## Si0.5Ge0.5(100)-(2×1), with one H on each dimer atom, 1.23 nm² cell
r2SCAN+rVV10 results
remark: one random arrangement of the alloy
highest occupied level of the slab's upper half (relative to vacuum): -5.04 eV
lowest unoccupied level of the slab's upper half (relative to vacuum): -3.58 eV

## initially bare α-quartz SiO2(0001), closed by siloxane bridges, after replacing 7.0 O per nm² by 2 Cl each, 1.44 nm² cell
r2SCAN+rVV10 results
remark: a rebuilt layer, which a real surface needn't reach
highest occupied level of the slab's upper half (relative to vacuum): -8.28 eV
lowest unoccupied level of the slab's upper half (relative to vacuum): -1.69 eV

## HBr-adsorbed β-Ga2O3(010) (rearranged, initially clean, 7.3 molecules/nm²), 1.37 nm^2 surface supercell
HSE06//r2SCAN+rVV10 results
remark: a rebuilt layer, which a real surface needn't reach
highest occupied level of the slab's upper half (relative to vacuum): -7.99 eV
lowest unoccupied level of the slab's upper half (relative to vacuum): -4.16 eV

## bare a-InGaZnO4 slab, 1.16 nm^2 surface supercell
HSE06//r2SCAN+rVV10 results
remark: one patch of a glass that a learned potential made
highest occupied level of the slab's upper half (relative to vacuum): -8.01 eV
lowest unoccupied level of the slab's upper half (relative to vacuum): -4.99 eV

## F adsorbed on clean AlN(10-10), coverage 19.4 nm⁻², 0.93 nm^2 surface supercell
HSE06//r2SCAN+rVV10 results
remark: a rebuilt layer, which a real surface needn't reach
highest occupied level of the slab's upper half (relative to vacuum): -7.68 eV
lowest unoccupied level of the slab's upper half (relative to vacuum): -3.26 eV

## HBr-dosed m-HfO2(-111), initially clean, at an uptake of 6.9 HBr nm⁻², 1.31 nm^2 surface supercell
r2SCAN+rVV10 results
remark: a rebuilt layer, which a real surface needn't reach
highest occupied level of the slab's upper half (relative to vacuum): -7.28 eV
lowest unoccupied level of the slab's upper half (relative to vacuum): -3.72 eV

## rearranged form of amorphous Si3N4 with F and NH, after replacing 0.9 N per nm² by 3 F each, 1.16 nm^2 surface supercell
r2SCAN+rVV10 results
remark: one patch of a glass that a learned potential made
highest occupied level of the slab's upper half (relative to vacuum): -6.78 eV
lowest unoccupied level of the slab's upper half (relative to vacuum): -2.41 eV

## restructured surface of fluorine-containing amorphous Al2O3 following uptake of 0.9 HF per nm², 1.11 nm^2 surface supercell
r2SCAN+rVV10 results
remark: a rebuilt layer, which a real surface needn't reach; one patch of a glass that a learned potential made
highest occupied level of the slab's upper half (relative to vacuum): -8.86 eV
lowest unoccupied level of the slab's upper half (relative to vacuum): -3.25 eV

## GaN(0001) with a mixed termination of 75% Ga–OH and 25% Ga–H2O, after Cl replaces 2.9 × 10¹⁴ OH per cm², 1.05 nm^2 surface supercell
HSE06//r2SCAN+rVV10 results
remark: the polar slab has an unscreened field; the starting surface has a lower form
highest occupied level of the slab's upper half (relative to vacuum): -7.55 eV
lowest unoccupied level of the slab's upper half (relative to vacuum): -3.32 eV

## fluorinated wurtzite ZnO(0001), with 5.6 bridging F per nm², after adsorbing 3.7 HF per nm², 1.08 nm² cell
HSE06//r2SCAN+rVV10 results
remark: a rebuilt layer, which a real surface needn't reach; the polar slab has an unscreened field
highest occupied level of the slab's upper half (relative to vacuum): -6.72 eV
lowest unoccupied level of the slab's upper half (relative to vacuum): -3.75 eV

## initially bare monoclinic ZrO2(-111), after adsorbing 6.8 HBr per nm², 1.33 nm² cell
r2SCAN+rVV10 results
remark: a rebuilt layer, which a real surface needn't reach
highest occupied level of the slab's upper half (relative to vacuum): -7.25 eV
lowest unoccupied level of the slab's upper half (relative to vacuum): -4.57 eV

## initially bare MgO(100), after adsorbing 2.8 HBr per nm², 1.41 nm² cell
HSE06//r2SCAN+rVV10 results
remark: a rebuilt layer, which a real surface needn't reach
highest occupied level of the slab's upper half (relative to vacuum): -7.27 eV
lowest unoccupied level of the slab's upper half (relative to vacuum): -2.29 eV